Computed values

## a-InGaZnO₄ (cooling rate 270 K/ps), 14 non-hydroxyl O atoms (those within 4 Å of the defect) at interstitial H (charge -1; as a hydroxyl; nearest metals Ga at 2.5 Å, Ga at 2.6 Å, Zn at 2.6 Å, In at 2.7 Å and Ga at 2.8 Å)
r2SCAN meta-GGA results
remark: not checked against measurements; a learned potential made the glass; it may ionize in a larger cell; metals trap two of the electrons, and in HSE06 such forms are almost never as stable as charge +1; includes a lasting rearrangement of the glass; without the cell's charged background, about 0.2 eV higher per unit of positive charge
average initial-state O 1s core-level binding energy shift relative to the same atoms in the defect-free structure: 0.05 eV